Simulation summary

Compound, Symmetry, Case, Method, Remark, Result
wurtzite AlN, -, Hf atom occupying an Al lattice site (Hf_Al), HSE06, further charges may be stable, emission width at 300 K (hole capture at charge 0) 0.67 eV
La3YO6, "Ia-3, no. 206", Mg atom occupying a La lattice site (Mg_La), r2SCAN with HSE06 band edges, -, emission width at 300 K (electron capture at charge 0) 0.70 eV
rhombohedral LaGaO3, "R-3c, no. 167", O vacancy (V_O), r2SCAN with HSE06 band edges, -, emission width at 300 K (hole capture at charge +1) 0.62 eV
La2O2(SO4), "C2/c, no. 15", "C atom occupying an O lattice site (C_O), site 8f at 0.09 0.37 0.79", r2SCAN with HSE06 band edges, further charges may be stable, emission width at 300 K (hole capture at charge -2) 0.72 eV